Computed values

HSE06 predicts that LaRhSiN (P4/nmm) (remark: doubtful: it includes the strain energy of another functional's geometry) has a formation enthalpy of -1.41 eV/atom.
r²SCAN gives TiMoN (P4/nmm) a formation enthalpy of -1.20 eV/atom.